First-principles data

At the transition-state theory on r2SCAN+rVV10 (no better than guessing on published processes) level, the initial uptake of tricarbonyl(1,3-cyclohexadiene)ruthenium after the inhibitor acetic acid (100 Pa; a full layer wherever it stays) on bare TiN(100) versus amorphous SiO2 with 4.1 OH per nm² (precursor at 10 Pa) (remark: this method missed its lab check on sticking probabilities; first steps on ideal surfaces, not a film's selectivity; one patch of a glass that a learned potential made; the slab has a lower form; this approach missed its lab check on selectivity; uptake on TiN(100) may be too low) shows a log10 of the uptake rate on TiN(100) over that on SiO2 (150 °C) of -27.5 and a log10 of the uptake rate on TiN(100) over that on SiO2 (250 °C) of -22.7. According to PBE0-D3(BJ)//ωB97X-D3(BJ), the gas-phase dissociative ionization e⁻ + Zn(SMe)2 → Zn(SMe) + SMe⁺ + 2 e⁻ (remark: not checked against measurements) has a thermochemical threshold energy at 0 K of 12.32 eV. According to rev-vdW-DF2, H(ads) on Rh(111) predosed with C to 4.0 atoms per nm² (surface cell area 1.01 nm²) (remark: this method missed its lab check on clean surfaces) has a formation energy (against H2(g)) of -0.41 eV and a change in adsorption energy from the clean surface (positive if weaker) of 0.11 eV. According to rev-vdW-DF2, Sn in place of one Al atom 4.0 Å below the Al-terminated Al3Ti(110) surface has a height of Sn above the clean surface's top atoms of -3.92 Å, a displacement of Sn from the lattice site of 0.04 Å, a distance from Sn to the nearest Ti of 2.74 Å, a distance from Sn to the nearest Al of 2.92 Å, a Bader charge of Sn of -0.99 e and a largest displacement of a host atom of 0.09 Å. According to r2SCAN on r2SCAN+rVV10 geometries, a surface Cu atom (bonded to 9 Cu, and to F of the adsorbate; level with the adsorbate-free surface's top heavy atom; one of 6 alike) beside reacted XeF2 (split into Xe (with no bond to the surface) and 2 × F (on Cu)) on uncovered (111) face of copper (coverage 1.14 × 10¹⁴ cm⁻²) (remark: other products may be lower) has a Bader charge of Cu (ground state) of 0.19 e and a Bader charge of Cu (with the core hole, counting its charge) of 0.68 e. According to rev-vdW-DF2, SiF$_3$N(CH$_3$)$_2$(ads) → SiF$_2$N(CH$_3$)$_2$(ads) + F(ads) on Si-terminated NiSi$_2$(111) (remark: this method missed its lab check; DFT didn't follow the whole path) has an activation barrier from the adsorbed reactant of 0.54 eV and an energy of the transition state relative to the gas-phase reactant of 0.05 eV. According to DD-PBE0 on HSE06 geometries, Al on Si's site next to interstitial Ni in diamond cubic Si (Fd-3m) (charge 0, spin 1/2, about Cs symmetry, nucleus: Si with 4 Si at 2.34 to 2.36 Å, 4.48 Å from the atom with the most spin, mean of 2 alike) has a net spin on the atom (in its Voronoi cell) of 0.021 electrons. At the DFT (LDA) level, Pca2₁ ZrO$_2$ with 3.12% Mg on cation sites, compensated by vacancies on 1.56% of O sites ((111) film, -2% biaxial strain, one Zr$_{31}$MgO$_{63}$ SQS) (remark: not checked against measurements) shows a mean static permittivity (at fixed strain) of 23.8, a static permittivity normal to the film (at fixed strain) of 25.1, a mean optical permittivity of 5.41, a static permittivity along the long axis a (at fixed strain) of 20.0, a static permittivity along b (at fixed strain) of 24.6 and a static permittivity along the polar axis c (at fixed strain) of 26.9. At the a collision-limit estimate on PBE0-D3(BJ) level, the gas-phase reaction [InCl2(OH)]2 → 2 InCl2(OH) (remark: not checked against measurements) shows a log10 of an upper bound on the high-pressure rate constant in s⁻¹ (200 °C) of -3.2, a log10 of an upper bound on the high-pressure rate constant in s⁻¹ (300 °C) of 0.9 and a log10 of an upper bound on the high-pressure rate constant in s⁻¹ (400 °C) of 3.8. At the DFT (r2SCAN) level, In-substituted beta-Ga$_2$O$_3$ (C2/m, Ga-site fraction 1.67%, dopant concentration 6.3×10²⁰ cm⁻³) (periodic array of neutral dopants, site beside 6 O, at the undoped r2SCAN lattice, site symmetry m) (remark: not checked against measurements) shows a mean nearest-neighbor distance of In of 2.134 Å, a shortest nearest-neighbor distance of In of 2.074 Å, a longest nearest-neighbor distance of In of 2.193 Å, a displacement of In from the lattice site of 0.04 Å and a mean nearest-neighbor distance of the replaced atom in the undoped host of 1.998 Å. At the HSE06-D3(BJ)//r2SCAN+rVV10 level, an inhibitor layer of isopropanol (bound by iPrOH + OH* → C3H7O* + H2O) on a-HfO$_2$ with an OH site density of 6.7 sites/nm² (1.19 nm² supercell) (remark: r2SCAN+rVV10 missed its lab check on layers' densities and losses; one patch of a glass that a learned potential made; the full layer is unfavourable at 200 °C and 100 Pa) shows a reaction energy per added molecule (from 4.2 to 5 per nm²) of 0.39 eV and a reaction energy per added molecule (from 5 to 5.9 per nm²) of 1.40 eV. At the DFT (r2SCAN) level, a Zn atom (bonded to 4 O; 3.30 Å from the defect) at interstitial H (charge -1; as H on metal; nearest metals In at 1.9 Å, In at 1.9 Å, Ga at 3.2 Å, Ga at 3.2 Å and Zn at 3.3 Å) in reduced-density amorphous InGaZnO$_4$ (ρ = 4.75 g cm⁻³) (remark: such values missed their lab check; a learned potential made the glass; usually not the lowest form at this charge; includes a lasting rearrangement of the glass) shows a quadrupole coupling C_Q of ⁶⁷Zn of 19.2 MHz and a field-gradient asymmetry η of 0.69. According to r2SCAN+rVV10, a gain peak (mostly the O-H stretch of OH bonded to two Al) in the infrared difference spectrum (after less before, reacting groups only, field normal to the surface, 20 cm-1 line width) of the step O-H* + Hf(MeCp)2Me(OMe) → O-Hf(MeCp)2(OMe)* + CH4 on surface-hydroxylated α-Al$_2$O$_3$(0001) with bridge-bonded OH at an areal density of 15.3 nm⁻² (cell area 1.4 nm²) (remark: such values missed their lab check in r2SCAN+rVV10; the product may have lower forms) has a harmonic wavenumber of 3795 cm-1. According to DFT (LDA), polar orthorhombic HfO$_2$ with Sn substituting for 25% of the cations (zero stress, single Hf$_{24}$Sn$_8$O$_{64}$ SQS, single domain, axis 1 ∥ long axis, axis 3 ∥ P (fluorite reference)) (remark: not checked against measurements) has a piezoelectric constant e33 of -2.13 C/m², a piezoelectric constant e31 of -2.76 C/m², a piezoelectric constant e32 of -1.70 C/m², a piezoelectric constant e15 of -0.42 C/m² and a piezoelectric constant e24 of 0.38 C/m². According to PBEsol on HSE06 geometries, Ge on Ga's site next to a vacancy of Ga in beta-Ga2O3 (C2/m) (charge -1, spin 1/2, on the Ga site with 4 O at a mean 1.84 Å and the Ga site with 4 O at a mean 1.84 Å, about Cs symmetry, nucleus: O with 3 Ga at 1.84 to 1.96 Å, 2.47 Å from the atom with the most spin) (remark: this charge is never the stable one) has an isotropic ¹⁷O hyperfine coupling a of -2.63 MHz, an axial ¹⁷O hyperfine coupling b (A∥ = a + 2b) of -10.7 MHz, a quadrupole coupling eQVzz/h of ¹⁷O of 5.41 MHz and a net spin on the atom (in its Voronoi cell) of 0.063 electrons. At the DFT (r2SCAN) level, an Al–C defect pair (Al$_{\mathrm{Si}}$–C$_{\mathrm{Si}}$) in beta-silicon nitride (P6$_3$/m) (charge 0, C1 symmetry, local vibrational mode: the 3rd highest of 3, mostly of atoms other than the defect's C, in a phonon gap) (remark: its lab check passed, but had no case like this; may lie within the host's longitudinal optical band) shows an isotope shift of the harmonic wavenumber (¹³C in place of ¹²C at the defect's C) of -1.6 cm-1. At the r2SCAN+rVV10 level, a t-ZrO$_2$ (110) slab in vacuum (P42/nmc, 6 cation layers) (indexed using lattice constants 3.6 × 3.6 × 5.2 Å, double-sided O adsorption as peroxo species, +1 O per face per lateral cell of 26 Å²) (remark: not checked against measurements; it may have no barrier to the lower form; only metastable) shows a mean cation Bader charge in cation layer 1 (counted from the surface, mean of both faces) of 2.62 e, a mean cation Bader charge in cation layer 2 (counted from the surface, mean of both faces) of 2.69 e and a mean cation Bader charge in cation layer 3 (counted from the surface, mean of both faces) of 2.68 e. According to transition-state theory on rev-vdW-DF2 on r2SCAN+rVV10 geometries, one H2 molecule on free-standing graphene with a six-atom hole (one ring) whose 6 rim atoms are replaced by N (remark: not checked against measurements; the molecule can also react with the sheet; rough, by a factor of ten or more; no tunnelling) has a log10 of the rate of crossing the barrier through the sheet in s⁻¹ (per opening, from the gas at 1 bar, 25 °C) of 4.2 and a log10 of the rate of crossing the barrier through the sheet in s⁻¹ (per opening, from the gas at 1 bar, 400 °C) of 6.3. According to HSE06 ΔSCF on r2SCAN geometries, an Al–H defect pair (Al$_{\mathrm{Ti}}$–H$_{\mathrm{i}}$) in anatase (titanium dioxide) (charge 0, atom: Al with 6 O at 1.85 to 1.96 Å, part of the defect) (remark: such values missed their lab check, which had only other elements) has a core-level Al 2p binding-energy shift (relative to Al on Ti's site at charge -1) of 0.11 eV. According to DD-RSH-CAM, As on the Al site in monoclinic ordered In$_{0.125}$Al$_{0.875}$N (Cm) (chemically ordered alloy, 2a site, 4 N neighbors, mean bond length 1.91 Å) has a distance from the As atom to its nearest neighbour, N (charge -2) of 1.98 Å and a displacement of the As atom from the lattice site (charge -2) of 0.55 Å. At the B3LYP-D4/C-PCM level, the first TS on the Si–O cleavage pathway for attack of HF together with H$_3$O⁺ on the SiO$_2$ model cluster SiF$_3$-OSi(OH)$_3$ in water (3 further explicit waters, etchant at 1 mol/L, its parts already together, associative path; at this point: Si-F forms) shows a Si-O distance (bond to the leaving group) of 1.586 Å, a magnitude of the imaginary frequency of 52 cm-1, a Si-F distance (forming bond) of 2.480 Å and an angle between the forming bond and the bond to the leaving group of 80 degrees. At the r2SCAN on HSE06 geometries level, Nb on the Si site in α-quartz silica (charge 0, spin 1/2, about C2 symmetry, nucleus: O with 2 Si at 1.61 to 1.62 Å, 3.55 Å from the atom with the most spin, mean of 2 alike) shows a quadrupole coupling eQVzz/h of ¹⁷O of -5.13 MHz and a net spin on the atom (in its Voronoi cell) of 0.006 electrons. According to LAK on r2SCAN geometries, an O atom (bonded to 1 In and 2 Ga; 1.71 Å from the defect) at interstitial H (charge +1; as a hydroxyl; nearest metals In at 2.5 Å, In at 2.7 Å, In at 2.7 Å, Ga at 2.8 Å and Ga at 2.9 Å) in amorphous indium gallium oxide with an atomic In:Ga ratio of 3:1 (remark: such values missed their lab check; a learned potential made the glass; includes a lasting rearrangement of the glass) has a quadrupole coupling C_Q of ¹⁷O of -3.33 MHz. According to DFT (r2SCAN), an O atom (neighbours Ga at 1.84 Å (which has 5 O), Zn at 1.96 Å (4 O), In at 2.10 Å (5 O); 2.51 Å from the defect) at an O vacancy holding one H (charge -1; as H on metal; the missing O was bonded to 3 Ga; nearest metals In at 1.6 Å, Zn at 1.7 Å, In at 2.6 Å, Ga at 2.7 Å and Zn at 3.9 Å) in amorphous In-Ga-Zn oxide (In:Ga:Zn = 1:2:1) (remark: such values missed their lab check; a learned potential made the glass; metals trap two of the electrons, and in HSE06 such forms are almost never as stable as charge +1; the sign means little, as η is near 1) has a quadrupole coupling C_Q of ¹⁷O of 2.88 MHz and a field-gradient asymmetry η of 0.87.